Calculated properties

| Compound | System | Theory | Remark | Initial-state In 1s binding-energy shift (relative to its element's mean in the defect-free film) [eV] | Initial-state In 1s binding-energy shift (relative to the same atom without the defect) [eV] |
|---|---|---|---|---|---|
| amorphous InGaZnO4 | In atom (with a share of the trapped electrons; neighbours O at 2.15, 2.20, 2.35 and 2.37 Å; nearest metal Zn at 2.88 Å; 1.84 Å from the defect) at an O vacancy (charge 0; the missing O was bonded to 2 In and 1 Zn; nearest metals Zn at 1.7 Å, In at 1.8 Å, In at 2.2 Å, Zn at 2.7 Å and Zn at 3.1 Å) | r2SCAN meta-GGA | not checked against measurements; a learned potential made the glass; with the core hole its sign may differ | 0.55 | 0.25 |